InGaPSb (No. 160), biaxial ε∥ = -1.5%, (0001) plane
functional: DFT-PBEsol
remark: without LO-TO splitting
maximum zone-center phonon frequency (no LO-TO splitting): 334 cm^-1